Computed values

| Crystal | Space group | Case | Functional | Result |
|---|---|---|---|---|
| NaHf5Ti2Si7Te7 | No. 12 | - | r2SCAN meta-GGA | net magnetization 0.00 μB/atom |
| Ge2BrF3 | No. 19 | - | HSE06 hybrid DFT | calculated E_gap 4.47 eV |
| (120)-oriented YRhO3 surface | No. 62 | - | r2SCAN meta-GGA | surface energy γ 1.87 J m-2 |
| BaRuO3 | No. 11 | - | r2SCAN meta-GGA | Wulff-shape surface energy Σγ_hkl A_hkl/ΣA_hkl 0.72 J m-2; percentage area of the main crystallographic form in the equilibrium habit 45 %; flatness of the crystal's equilibrium form 1.01; elongation of the equilibrium morphology 2.43; formation energy E_f of 5 nm NPs -1.936 eV atom⁻¹ |
| Sc4Si3 | No. 220 | - | r2SCAN+rVV10 | E_form -0.79 eV atom⁻¹ |
| (001)-oriented CaNi2Si2 surface | No. 139 | nonmagnetic calculation | r2SCAN meta-GGA | surface energy γ 1.41 J m-2 |
| PbZn7Al16O32 | P-43m | - | the study of doping limits (r2SCAN, against HSE06's band edges) | n-type doping limit below the CBM 2.70 eV |
| TlAgCd2Se2S2 | Fmm2 | - | r2SCAN meta-GGA | calculated smallest direct gap 0.38 eV |
| Ir6In2PbB3 | No. 189 | - | r2SCAN meta-GGA | net magnetization 0.00 μB/atom |
| (100)-oriented Ta3Fe5Be2 surface | No. 127 | - | RPBE | E_ads(H) from RPBE -0.64 eV; E_ads(N) from RPBE -1.50 eV; ΔE_H* − ΔE_N* (RPBE) 0.86 eV |
| Ca2Ni2O5 | No. 55 | neutral O vacancy defect | r2SCAN meta-GGA | change in net spin moment caused by a single vacancy 0.99 Bohr magnetons |
| CsPb26HSe26 | Fm-3m | (110) surface | r2SCAN meta-GGA | surface energy γ 0.29 J m-2 |